HfCl4 adsorbed on amorphous SiO2 with 4.1 Si-CH3 per nm² (1.45 nm² cell) was studied in rev-vdW-DF2//r²SCAN+rVV10 (remark: not checked against measurements; one patch of a glass that a learned potential made; the slab may have a lower form), where its molecular adsorption energy (negative if bound) equals -0.76 eV.